Simulation summary

At the rev-vdW-DF2 level, the reaction SiH3CH3* → SiH2CH3* + H* on Si-terminated NbSi2(10-12) precovered with 7.8 CH3 per nm² (1.53 nm² cell) (remark: not checked against measurements; the surface itself rearranges; the layer rearranges into a higher form than its reference, and a lower one may exist; an adsorbed state may be short-lived; may include a further rebuilding of the surface) shows a reaction energy E$_{rxn}$, non-interacting separate adsorbates of -0.28 eV.
At the CCSD(T)//ωB97X-D3(BJ) level, the gas-phase dissociative ionization e⁻ + SiMe3(tBu) → SiMe3⁺ + tBu + 2 e⁻ (remark: not checked against measurements) shows a thermodynamic energy threshold E$_{thr}$ at 0 K of 9.85 eV.
According to HSE, the near-interface arsenic dangling bond (backed by two gallium atoms and one aluminum atom) in a stack of Al$_{2}$O$_{3}$ on arsenic-terminated GaAs(001) (1.0 Å into the GaAs from interface 2, the lower As-terminated (001) face of GaAs against Al2O3, total charge +1, reaction: among the atoms of As-H, a step that breaks As-H and forms As-H and As-As) (remark: one path at one site in one model; a more direct path may be much lower; the atom ends bonded to another, not bare; not checked against measurements) has an E$_{a}$,rev of 1.46 eV.
According to HSE06 on r2SCAN geometries, R3m InGaZnO$_{4}$ with 11.1% of the Ga atoms replaced by Ta (1.4×10²¹ cm⁻³) (layered Ga/Zn ordering, periodically repeated neutral impurities of C$_{s}$ symmetry, r2SCAN lattice of the pure host crystal, spin-orbit coupling not included) (remark: not checked against measurements; another form is close in energy, and other methods may prefer it) has a carrier group velocity at the Fermi surface divided by that of the pristine host band, corrected for the array's zone folding of 1.02, an unfolded spectral weight at the Fermi level of 95 %, a projection of the band onto Ta atoms at the Fermi surface of 2.1 % and a replaced-atom character of the undoped band at the Fermi surface of 2.1 %.
At the ωB97M-V//ωB97X-D3(BJ) level, the gas-phase ion-pair formation e⁻ + LaCl2(NHtBu) → LaCl(NHtBu)⁺ + Cl⁻ + e⁻ (remark: not checked against measurements) shows a thermodynamic energy threshold E$_{thr}$ at 0 K of 6.84 eV.
At the r2SCAN+rVV10 level, the band of the Mo-N stretch of N bonded to two C and Mo (mixed with the skeletal bend at Mo bonded to three N and Si; symmetric N-C stretch of CH3 bonded to N; one mode per cell) at the reacting site after the step Si-H* + Mo(NtBu)2(NMe2)2 → Si-Mo(NtBu)2(NMe2)* + HNMe2 on Si(100)-(2×1), with one H on each dimer atom (1.2 nm² cell) (remark: the product may have lower forms) shows an ω$_{harm}$ of 588 1/cm and a harmonic wavenumber with deuterium substituted for hydrogen of 541 1/cm.
According to ωB97X-D3(BJ), the gas-phase ligand exchange SiBr4 + SiCl4 → SiBr3Cl + SiBrCl3 has a length of the newly formed Si–Cl bond in the first product of 2.02 Å, a Mayer bond order between the newly bonded Si and Cl atoms in the first product of 1.26, a Hirshfeld charge of Si in the first product of 0.28 e, a length of the newly formed Si–Br bond in the second product of 2.18 Å, a Mayer bond order of the new Si-Br bond in the second product of 1.25 and a Hirshfeld charge of the silicon atom in the second product of 0.32 e.
At the r2SCAN+rVV10//rev-vdW-DF2 level, the reaction Ir(cyclo[C(CH2CH2)CHCHCHCH])(cod)* → Ir(cod)* + cyclo[C(CH2CH2)CHCHCHCH]* on Ir(100) (cod: 1,5-cyclooctadiene) (remark: the same calculation in rev-vdW-DF2 missed its lab check; an adsorbate's ring lies on the surface, and has nearly left its metal; close to its periodic image, so may depend on the cell's size; the barrier may be far too high, as the path may not begin at the reactant's lowest pose; no saddle, as the path falls straight to the products) shows a forward barrier on the proposed reaction coordinate, measured from the adsorbed reactant of 0.59 eV.